With rSCAN, we obtain for AlBN₂ (Aem2) a calculated minimum direct band gap of 3.886 eV. Calculations on Ba4BiTe2I (I4/mmm) with PET-MAD-S 1.6 (machine-learned potential) yield a ΔEf of -1.91 eV per atom. Calculations on LaFCl₂ (R3m) (at a pressure of 8 GPa) with DD-PBE0 yield a calculated minimum direct band gap of 7.136 eV. With OFR2, we obtain for Sc6GeC (P2/m) (remark: doubtful: the average over energy may be far from the value at the Fermi level itself, and can even change the other way) a near-Fermi-level density of states (DOS, window half-width ≈ 0.2 eV) of 1.226 states/eV per atom. Calculations on Mg₆SnO₈ (Fm3̄m) ((001)-plane biaxial strain: -0.75%) with r2SCAN meta-GGA (remark: doubtful) yield a directional harmonic mean hole mass ⟨1/mh*⟩⁻¹ of 1.540 m_e. Calculations on ordered Mg₀.₅Zn₀.₅CuO₂ (C2) with r2SCAN meta-GGA yield a near-Fermi-level density of states (DOS, window half-width ≈ 0.4 eV) of 0.186 states/eV per atom, a DOS spin polarization near EF of -7.76 %, a maximum spin magnetic moment on a single atom of 0.643 μB and an E − E(Pmm2 order, 100% unlike pairs) of -0.231 meV per atom. Calculations on PrCuO₃ (R3̄c) ([112̄0], [0001] shear strain component = +1.12%) with HSE06 hybrid DFT (remark: doubtful) yield a net spin moment of 0.40 μB/atom. With DFT (PBEsol), we obtain for Fr₂NiF₆ (Fm3̄m) a directional harmonic mean hole mass ⟨1/mh*⟩⁻¹ of 3.020 m_e, a Hill shear modulus of 6.79 GPa, a Hill Young's modulus EH of 18.22 GPa, an elastic stiffness constant C11 of 28.16 GPa and an elastic stiffness constant C12 of 14.53 GPa.